Computed values

| Compound | Symmetry | Method | Theoretical density [g/cc] | Signed distance to the hull of all other phases (positive above) [meV/atom] | Cohesive energy per atom [eV per atom] |
|---|---|---|---|---|---|
| Ag2MgS4Sn | P-42m | DFT (r2SCAN) | 4.24 | 22 | 3.47 |